- breaking of the Ge–H bond in GeF₃-H by aqueous HF₂⁻, 3 added explicit waters, c(etchant) = 1 mol/L, along the associative path: ωB97M-V/SMD//B3LYP-D4 (remark: this method missed its lab check) Gibbs energy of the reactant complex relative to the separated reactants (25 °C) 32.7 kJ/mol, Gibbs energy of the first intermediate relative to the separated reactants (adduct, 25 °C) -21.9 kJ/mol, Gibbs energy of the second transition state relative to the separated reactants (Ge-F forms and H transfer, 25 °C) -10.3 kJ/mol, Gibbs energy of the second intermediate relative to the separated reactants (adduct, 25 °C) -19.9 kJ/mol, Gibbs energy of the third transition state relative to the separated reactants (Ge-H breaks and H transfer, 25 °C) 35.1 kJ/mol, Gibbs energy of the product complex relative to the separated reactants (25 °C) -78.6 kJ/mol
- H₃PO₄-mediated Si–O bond scission in the SiO₂ model cluster Si(OH)₃-OSiF₃ in water, 3 added explicit waters, c(etchant) = 1 mol/L, along the associative path: ωB97M-V/C-PCM//B3LYP-D4 (remark: this method missed its lab check) Gibbs energy of the reactant complex relative to the separated reactants (25 °C) 16.9 kJ/mol, Gibbs energy of the first transition state relative to the separated reactants (Si-O forms, 25 °C) 62.7 kJ/mol, Gibbs energy of the intermediate relative to the separated reactants (adduct, 25 °C) 37.4 kJ/mol, Gibbs energy of the second transition state relative to the separated reactants (Si-O breaks and H transfer, 25 °C) 67.3 kJ/mol, Gibbs energy of the product complex relative to the separated reactants (25 °C) 25.0 kJ/mol
- the aqueous cleavage of the Si-H bond of SiH(SiH3)2-H (a cluster model of silicon) by HF2⁻, no further explicit waters, etchant at 1 mol/L, associative path: ωB97M-V/SMD//B3LYP-D4 (remark: this method missed its lab check; with so few waters the separated reactants lie too high, so the etchant seems too reactive) Gibbs energy of the reactant complex relative to the separated reactants (25 °C) 23.1 kJ/mol, Gibbs energy of the first transition state relative to the separated reactants (Si-F forms, 25 °C) 75.1 kJ/mol, Gibbs energy of the intermediate relative to the separated reactants (adduct, 25 °C) 50.1 kJ/mol, Gibbs energy of the second transition state relative to the separated reactants (Si-H breaks and H transfer, 25 °C) 65.2 kJ/mol, Gibbs energy of the product complex relative to the separated reactants (25 °C) -61.0 kJ/mol
- the aqueous cleavage of the Si-H bond of Si(OSiH3)3-H (a cluster model of silicon's native oxide) by two HF, 3 further explicit waters, etchant at 1 mol/L, its parts already together, associative path: ωB97M-V/SMD//B3LYP-D4 (remark: this method missed its lab check) Gibbs energy of the reactant complex relative to the separated reactants (25 °C) 42.6 kJ/mol, Gibbs energy of the first transition state relative to the separated reactants (Si-F forms and 2 H transfers, 25 °C) 68.4 kJ/mol, Gibbs energy of the intermediate relative to the separated reactants (adduct, 25 °C) 59.7 kJ/mol, Gibbs energy of the second transition state relative to the separated reactants (Si-H breaks and 2 H transfers, 25 °C) 91.5 kJ/mol, Gibbs energy of the product complex relative to the separated reactants (25 °C) -60.2 kJ/mol
- the aqueous oxidation of the Si-H bond of Si(SiH3)(OH)2-H (a cluster model of silicon) by peracetic acid, 3 further explicit waters, etchant at 1 mol/L, multistep oxidation: r2SCAN-D4/SMD//B3LYP-D4 (remark: this method missed its lab check) Gibbs energy of the reactant complex relative to the separated reactants (25 °C) 7.4 kJ/mol, Gibbs energy of the first transition state relative to the separated reactants (Si-O forms and 3 H transfers, 25 °C) 53.3 kJ/mol, Gibbs energy of the first intermediate relative to the separated reactants (adduct, 25 °C) 40.6 kJ/mol, Gibbs energy of the second intermediate relative to the separated reactants (adduct, 25 °C) 30.2 kJ/mol, Gibbs energy of the third transition state relative to the separated reactants (H-O forms, Si-H breaks, O-O breaks and 3 H transfers, 25 °C) 48.5 kJ/mol, Gibbs energy of the product complex relative to the separated reactants (25 °C) -436.2 kJ/mol
- the aqueous oxidation of the Si-H bond of Si-H at a corner of a ten-atom cage cut from silicon and capped with H, as on a (111) face (a cluster model of silicon) by H2O2, 3 further explicit waters, etchant at 1 mol/L, multistep oxidation: LC-ωPBE-D3(BJ)/SMD//B3LYP-D4 (remark: this method missed its lab check) Gibbs energy of the reactant complex relative to the separated reactants (25 °C) 26.4 kJ/mol, Gibbs energy of the intermediate relative to the separated reactants (adduct, 25 °C) 112.9 kJ/mol, Gibbs energy of the second transition state relative to the separated reactants (H-O forms, Si-H breaks and O-O breaks, 25 °C) 167.7 kJ/mol, Gibbs energy of the product complex relative to the separated reactants (25 °C) -380.8 kJ/mol
- OH⁻ attack on Si(SiH₃)₃–F (molecular model of silicon after a halogen etch) in water with rupture of the Si–F bond, 4 added explicit waters, c(etchant) = 1 mol/L, along the associative path: PBE0-D3(BJ)/SMD//B3LYP-D4 (remark: this method missed its lab check) Gibbs energy of the reactant complex relative to the separated reactants (25 °C) 19.7 kJ/mol, Gibbs energy of the intermediate relative to the separated reactants (adduct, 25 °C) -14.1 kJ/mol, Gibbs energy of the second transition state relative to the separated reactants (Si-F breaks, 25 °C) 6.2 kJ/mol, Gibbs energy of the product complex relative to the separated reactants (25 °C) -38.1 kJ/mol
- the aqueous cleavage of the Si-Ge bond of Si(GeH3)2F-GeH3 (a cluster model of SiGe) by HF2⁻, 3 further explicit waters, etchant at 1 mol/L, associative path: ωB97M-V/C-PCM//B3LYP-D4 (remark: this method missed its lab check) Gibbs energy of the reactant complex relative to the separated reactants (25 °C) 23.5 kJ/mol, Gibbs energy of the first intermediate relative to the separated reactants (adduct, 25 °C) 14.6 kJ/mol, Gibbs energy of the second intermediate relative to the separated reactants (with the bond broken and a new group on the center, 25 °C) 46.1 kJ/mol, Gibbs energy of the product complex relative to the separated reactants (25 °C) -79.9 kJ/mol
- aqueous oxidation of the Si-B bond of SiH2(OH)-BH3⁻ (a cluster model of boron-doped silicon) by peracetic acid, microsolvated by 3 additional waters, 1 mol/L etchant, concerted oxidation: LC-ωPBE-D3(BJ)/SMD//B3LYP-D4 (remark: this method missed its lab check) Gibbs energy of the reactant complex relative to the separated reactants (25 °C) 20.2 kJ/mol, Gibbs energy of the transition state relative to the separated reactants (Si-O forms, B-O forms, Si-B breaks and O-O breaks, 25 °C) 130.2 kJ/mol, Gibbs energy of the product complex relative to the separated reactants (25 °C) -473.2 kJ/mol
- aqueous oxidation of the Si-C bond of Si(OH)3-CH2SiH3 (a cluster model of SiC or SiCO) by H2SO5, stepwise oxidation mechanism, with 3 additional explicit waters, etchant as a preformed complex at 1 M: LC-ωPBE-D3(BJ)/SMD//B3LYP-D4 (remark: this method missed its lab check) Gibbs energy of the reactant complex relative to the separated reactants (25 °C) 13.3 kJ/mol, Gibbs energy of the first transition state relative to the separated reactants (Si-O forms and 2 H transfers, 25 °C) 61.8 kJ/mol, Gibbs energy of the intermediate relative to the separated reactants (adduct, 25 °C) 56.7 kJ/mol, Gibbs energy of the second transition state relative to the separated reactants (C-O forms, Si-C breaks, O-O breaks and H transfer, 25 °C) 167.1 kJ/mol, Gibbs energy of the product complex relative to the separated reactants (25 °C) -310.9 kJ/mol
- the aqueous cleavage of the Si-O bond of Si(OH)3-OGa(OH)2(H2O) (a cluster model of a silicate of Ga) by HF2⁻, 3 further explicit waters, etchant at 1 mol/L, associative path: LC-ωPBE-D3(BJ)/SMD//B3LYP-D4 (remark: this method missed its lab check; includes the metal's uptake of water; the metal may hold too few waters; forms with a further bridge, which can be much lower, were left out) Gibbs energy of the reactant complex relative to the separated reactants (25 °C) -9.1 kJ/mol, Gibbs energy of the first intermediate relative to the separated reactants (adduct, 25 °C) 34.0 kJ/mol, Gibbs energy of the second transition state relative to the separated reactants (2 H transfers, 25 °C) 31.5 kJ/mol, Gibbs energy of the second intermediate relative to the separated reactants (adduct, 25 °C) 9.6 kJ/mol, Gibbs energy of the third transition state relative to the separated reactants (Si-O breaks, 25 °C) 22.8 kJ/mol, Gibbs energy of the product complex relative to the separated reactants (25 °C) -7.7 kJ/mol
- aqueous cleavage of the Si-Sb bond of SiH2(OH)-SbH2 (a cluster model of antimony-doped silicon) by HF2⁻, 3 added explicit waters, c(etchant) = 1 mol/L, along the associative path: ωB97M-V/C-PCM//B3LYP-D4 (remark: this method missed its lab check) Gibbs energy of the reactant complex relative to the separated reactants (25 °C) 21.3 kJ/mol, Gibbs energy of the first intermediate relative to the separated reactants (adduct, 25 °C) 27.3 kJ/mol, Gibbs energy of the second intermediate relative to the separated reactants (with the bond broken and a new group on the center, 25 °C) 3.4 kJ/mol, Gibbs energy of the third transition state relative to the separated reactants (H transfer, 25 °C) 20.2 kJ/mol, Gibbs energy of the product complex relative to the separated reactants (25 °C) -76.7 kJ/mol